Calculated properties

The Al–C complex (AlIn–CO) in cubic In2O3 (charge +2, C1 symmetry, local vibrational mode: the highest of 7) was studied in RPBE at r²SCAN's lattice (remark: its lab check passed, but had no case like this; the structure may be metastable in r2SCAN), where its harmonic frequency equals 1360 cm-1.
Within ωB97M-V//ωB97X-D3(BJ), ion-pair production in the gas phase (e + TaO2F → TaOF⁺ + O⁻ + e) (remark: not checked against measurements) is found to have a 0 K thermochemical threshold energy of 13.42 eV.
A suspended (111)-oriented film, 0.24 nm in thickness, of Al3Sc (Pm-3m) (thickness 1 ML, temperature 300 K, current direction [10-1]) was studied in PBEsol on rescaled r²SCAN geometries (remark: not checked against measurements), where its width-normalized ballistic conductance equals 2.58 G₀/nm, its Sharvin conductance per unit area equals 0.852 ×10¹⁵ S/m², its (G_bal/A)/(G_bal/A)_bulk equals 1.48 and its conductivity relative to bulk at the same constant relaxation time equals 0.902.
Within HSE06, the B–P complex (BSi–PSi) in low quartz (SiO2) (charge -1, spin 1/2, about C1 symmetry, nucleus: B with 4 O at 1.46 to 1.49 Å, part of the defect, 2.83 Å from the atom with the most spin) (remark: this charge is never the stable one; in a test radical the isotropic part was over 25% off the all-electron value) is found to have an isotropic ¹¹B hyperfine coupling constant of -5.03 MHz and an A_dip(¹¹B) (A∥ = A_iso + 2A_dip) of 1.33 MHz.
PCl3 adsorbed on OH-terminated amorphous Al2O3 (7.2 OH nm⁻²) (1.11 nm² of surface per supercell) was studied in transition-state theory on ωB97M-V//r²SCAN+rVV10 (remark: not checked against measurements; includes a surface proton's move; one patch of a glass that a learned potential made; the slab has a lower form), where its Arrhenius Ea for molecular desorption at 250 °C equals 0.64 eV, its 150 °C rate constant for desorption as the intact molecule, as log10(k/s⁻¹) equals 9.2, its 250 °C rate constant for desorption as the intact molecule, as log10(k/s⁻¹) equals 10.7, its 350 °C rate constant for desorption as the intact molecule, as log10(k/s⁻¹) equals 11.7 and its 450 °C rate constant for desorption as the intact molecule, as log10(k/s⁻¹) equals 12.4.
the aqueous cleavage of the Si-N bond of SiF3-NHSiH3 (a cluster model of silicon nitride) by water (helped by NH4⁺) (3 extra explicit H2O, [etchant] = 1 M, associative pathway) was studied in PBE0-D3(BJ)/SMD//B3LYP-D4 (remark: this method missed its lab check; ωB97M-V's Si-N barriers are far below those from measured etch rates), where its activation free energy at 25 °C (largest rise from the reactants or any earlier minimum) equals 34.4 kJ/mol and its decadic logarithm of the Eyring–Polanyi rate per bond in s⁻¹ at 25 °C with etchant at 1 mol dm⁻³ equals 6.8.
Within RPBE-D3//r²SCAN+rVV10, NiCp2 adsorbed on Si(100)-(2×1), with one H on each dimer atom (coverage 0.85 per nm², intact) (remark: not checked against measurements; at best metastable, as a reacted form is lower in r2SCAN+rVV10) is found to have an E_ads (negative for stable adsorption) of -0.46 eV.
Within optB88-vdW//r²SCAN+rVV10, the reaction Hhfac → C5HF6O2* + H* (by C-H scission; Hhfac = hexafluoroacetylacetone (enol)) on bare Cu(111) (0.88 nm² cell) (remark: not checked against measurements) is found to have a ΔEr for forming the adsorbed products from the non-interacting reactants of 0.17 eV.
An O atom (of a hydroxyl; neighbours Ga at 1.89 Å (which has 4 O), In at 2.13 Å (5 O); H at 0.977 Å; 0.98 Å from the defect) at interstitial H (charge -1; as a hydroxyl; nearest metals Ga at 2.4 Å, In at 2.6 Å, In at 2.7 Å, Zn at 3.3 Å and In at 3.6 Å) in amorphous In-Ga-Zn oxide (In:Ga:Zn = 3:1:2) was studied in LAK on r²SCAN geometries (remark: such values missed their lab check; a learned potential made the glass; it may ionize in a larger cell; metals trap two of the electrons, and in HSE06 such forms are almost never as stable as charge +1), where its ¹⁷O quadrupolar coupling constant C_Q equals 7.52 MHz and its quadrupolar asymmetry equals 0.78.
Within r²SCAN with semicore states, an O atom (bonded to 1 In, 1 Ga and 1 Zn at 1.83 to 2.08 Å) in amorphous oxide with a metal composition of In:Ga:Zn = 2:1:2 (defect-free, melt-quenched sample 1) (remark: such values missed their lab check; a learned potential made the glass) is found to have a ¹⁷O quadrupolar coupling constant C_Q of 5.40 MHz.
Within optB88-vdW//r²SCAN+rVV10, the reaction O-H* + HfCl4 → O-HfCl3* + HCl at a full inhibitor layer of trimethoxy(propyl)silane (bound by Si(nPr)(OMe)3 + H* → SiC5H13O2* + CH4O; 1.8 per nm²) on TiN(111) covered by a complete O layer continuing the N sublattice, with H on one third of the O atoms (1.62 nm² of surface per supercell) (remark: not checked against measurements; other bonds change too) is found to have a ΔEr for forming the adsorbed products from the non-interacting reactants of -0.26 eV.
The reaction N-H* + MoO2Cl2 → N-MoO2Cl* + HCl at a full inhibitor layer of acetylacetone (enol) (bound by Hacac + NH2* → C5H7O2* + NH3; 3.4 per nm²) on NH2/NH-terminated amorphous Si3N4 (4.3 NH2/nm², 4.3 NH/nm²) (surface cell area 1.16 nm², p = 10 Pa) was studied in transition-state theory on rev-vdW-DF2//r²SCAN+rVV10 (remark: not checked against measurements; from a constrained structure, not a true saddle; its edge-sharing tetrahedra may be unusually reactive; one patch of a glass that a learned potential made; the final products' energy is unknown; the slab has a lower form; with estimated vibrations), where its common logarithm of the net per-site reaction rate in s⁻¹ at 250 °C, competition from other reactions ignored equals -30.6, its common logarithm of the net per-site reaction rate in s⁻¹ at 400 °C, competition from other reactions ignored equals -23.9 and its common logarithm of the net per-site reaction rate in s⁻¹ at 550 °C, competition from other reactions ignored equals -19.5.
Within rev-vdW-DF2, CH2C(O)CHC(CH)O adsorbed on Rh(111) precovered with 6.0 CO per nm² (1.01 nm² cell) (remark: this method missed its lab check on clean surfaces) is found to have an E_f [CH4(g)/H2O(g)/H2(g) reference] of 5.93 eV and an adsorption energy difference from the bare surface (positive if weaker) of 0.39 eV.
Within one-shot HSE06 on r²SCAN+rVV10 orbitals and geometries, a freestanding HfO2 membrane with (111) faces and 8 cation layers, derived from the polar oIII polymorph (Pca2_1) (bulk P along [001], H2O surface density of 4 per 45 Å² on each of the two faces) (remark: not checked against measurements; some molecules are loosely bound and turn easily; sensitive to the arrangement of H) is found to have an ionisation energy change ΔIE from the bare film (bulk band-edge reference, two-face average) of -1.53 eV.
ring-C5 adsorbed on Mo(321) (ring-C5: a ring of bare carbon atoms) was studied in optB88-vdW//rev-vdW-DF2 (remark: the same calculation in rev-vdW-DF2 missed its lab check), where its ΔEf [CH4(g)/H2(g) reference] equals 7.53 eV.
Pt3Tl2 (P63/mmc) (structure optimized with r2SCAN) was studied in r²SCAN + Boltzmann transport with a constant relaxation time (remark: this method missed its lab check on Hall coefficients for a constant mean free path; the mean Hall coefficient's sign depends on the scattering that is assumed), where its weak-field ordinary Hall coefficient at 295 K with the magnetic field along the a axis equals -14.2 ×10⁻¹⁰ m³/C, its low-field ordinary RH (295 K, H ∥ c) equals 66.4 ×10⁻¹⁰ m³/C and its orientation-averaged normal Hall coefficient at 295 K (low field, negative for n-type conduction) equals 12.6 ×10⁻¹⁰ m³/C.
Within rev-vdW-DF2, the reaction BH2OC(CF3)(CHC(CF3)(O))* → hfac* + BH2* on Ir(211) (hfac: hexafluoroacetylacetonate) (remark: this method missed its lab check; a lower path, on which other bonds change too, may exist; the barrier may be far too high, as the path may not begin at the reactant's lowest pose; further bonds break past the saddle) is found to have a transition-state energy referenced to the vapour-phase reactant of -1.94 eV.
the aqueous cleavage of the Ge-Si bond of Ge(OH)2F-SiH3 (a cluster model of SiGe) by HF2⁻ (3 further explicit waters, etchant at 1 mol/L, associative path) was studied in r²SCAN-D4/SMD//B3LYP-D4 (remark: this method missed its lab check; the change with temperature is unreliable; B3LYP-D4 and ωB97M-V disagree, so the saddle may be misplaced; ωB97M-V's barriers for Ge and SiGe are far above those from measured etch rates), where its decadic logarithm of the Eyring–Polanyi rate per bond in s⁻¹ at 80 °C with etchant at 1 mol dm⁻³ equals -9.8.
Within transition-state theory on optB88-vdW//r²SCAN+rVV10, N,N-dimethylaniline adsorbed on clean W(110) surface (surface cell area 1.13 nm², p = 10 Pa) (remark: not checked against measurements) is found to have a log10(equilibrium coverage) of the molecularly adsorbed species at 250 °C, as a fraction of sites and with reactions neglected of 0.0.
Within scalar-relativistic MP2, an isolated Li⁰–Ba⁰ atom pair (lowest electronic state found, head-on collision, vs. center-of-mass energy) (remark: not checked against measurements) is found to have a closest-approach distance at 1 eV of 2.644 angstrom, a closest-approach distance at 3 eV of 1.964 angstrom, a closest-approach distance at 10 eV of 1.484 angstrom, a closest-approach distance at 30 eV of 1.144 angstrom, a closest-approach distance at 100 eV of 0.801 angstrom and a closest-approach distance at 1000 eV of 0.3457 angstrom.
Within LAK on r²SCAN geometries, a Zn atom (bonded to 5 O at 1.95 to 2.31 Å) in amorphous InGaZnO4 generated with a cooling rate of 3 K/ps (defect-free, melt-quenched sample 5) (remark: such values missed their lab check; a learned potential made the glass) is found to have a nuclear quadrupole coupling constant C_Q of ⁶⁷Zn of -15.8 MHz.
Re_Mo–H_ad complex in free-standing monolayer 2H-MoS2 was studied in rev-vdW-DF2 (remark: not checked against measurements), where its formation energy when neutral (from hcp Re, H2 gas and bcc Mo) equals 2.65 eV.
gas-phase ligand exchange between HfCl4 and Zn(C2H5)2 to form Hf(C2H5)Cl3 and Zn(C2H5)Cl was studied in ωB97X-D3(BJ), where its transition-state entropy at 298 K and 1 bar (relative to the separated reactants, singlet path) equals -189.8 J/(mol K) and its zero-point contribution to the transition-state enthalpy (relative to the separated reactants, singlet path) equals 4.7 kJ/mol.
the gas-phase reaction ZrCl(OiPr)3 → Zr(OiPr)3 + Cl was studied in PBE0-D3(BJ) (remark: not checked against measurements), where its bond strength as the dissociation enthalpy at T = 298 K equals 504.6 kJ/mol and its ΔS(298 K, 1 bar) for the reaction equals 157 J/(mol K).
Within PBE0-D3(BJ)//ωB97X-D3(BJ), Cl atom loss from gaseous CoCl3 to form CoCl2 (remark: not checked against measurements) is found to have a bond dissociation energy D_0 of 1.94 eV.
Interstitial Si (Si_i) in diamond-cubic Ge was studied in HSE06 (remark: a charge may not be stable; a lower state may be missing; this method missed its lab check), where its most positive thermodynamically stable charge state equals 2 e and its minimum stable charge state equals 0.00 e.
The reaction GeH3* + H* → GeH2* + H2(g) (elimination from an adsorbed fragment; the group's H leaves with the other site's H) at two bonded surface atoms (Ge-GeH3 and Ge-H) on otherwise hydrogen-covered silicon (110) surface (slab model with a 1.25 nm² lateral cell) was studied in HSE06-D3(BJ)//r²SCAN+rVV10 with a ωB97M-V cluster correction (remark: not checked against measurements; the path's product lies well above the lowest), where its ΔE_rxn (separated products) equals 2.00 eV, its E_rxn, adsorbed final state, no desorption equals 1.91 eV and its desorption energy of the gas-phase product equals 0.09 eV.
defective WZ ZnO with an uncompensated vacancy fraction of 2.08% on the O sublattice (no external stress, supercell composition Zn48O47) was studied in r²SCAN+rVV10, where its effective coordination number (ECN) of Zn equals 3.9, its d_mean(Zn), bond length equals 1.967 angstrom, its effective coordination number (ECN) of O equals 4.0 and its d_mean(O), bond length equals 1.967 angstrom.
The band of the O-H stretch of hydrogen-bonded OH bonded to two Sn (6 modes per cell) on hydroxylated rutile SnO2(110), with 4.7 terminal OH and 4.7 bridging OH per nm² (computational cell 1.3 nm² in area) was studied in r²SCAN+rVV10 (remark: such values missed their lab check in r2SCAN+rVV10; rough for a hydrogen-bonded group), where its anharmonic wavenumber estimated from a Morse potential equals 2617 cm-1.
thermal atomic layer deposition of Al3Ti from sequential pulses of TiCl4, Al(N(CH3)2)3 and H2 on the Al-terminated Al3Ti(110) surface (doses: 10 Pa for 2 s then 100 Pa for 10 s then 100 Pa for 10 s, with 5 s purges) was studied in a mean-field microkinetic model on r²SCAN+rVV10//rev-vdW-DF2 (worse than guessing on published processes) (remark: this model missed its lab check; saturation is unsure, as dense layers rebuild the surface; etching; that may be false, as this functional puts deposition too far uphill; the amount may depend on the film's assumed reach), where its net Al GPC at 400 °C equals -11 atoms/nm² and its net Ti GPC at 400 °C equals -3.8 atoms/nm².
Slip by 1/2[1-10] on the (111) plane in ZnTe (F-43m) (shuffle plane, 2% in-plane biaxial tension) was studied in LDA on r²SCAN geometries (remark: not checked against measurements), where its unstable stacking-fault energy, relaxed only along the normal equals 791 mJ/m².
B2 adsorbed on Si-terminated IrSi(011) (axes b < a < c) was studied in RPBE//rev-vdW-DF2 (remark: the same calculation in rev-vdW-DF2 missed its lab check), where its ΔEf [BH3(g)/H2(g) reference] equals -0.85 eV.